Calculated properties

a-InGaZnO4, O atom (bonded to 1 In, 1 Ga and 2 Zn at 1.97 to 2.16 Å), melt-quench model no. 2, without defects | HSE06 on r2SCAN geometries (remark: such values missed their lab check; a learned potential made the glass) | ¹⁷O quadrupolar coupling constant C_Q: 2.63 MHz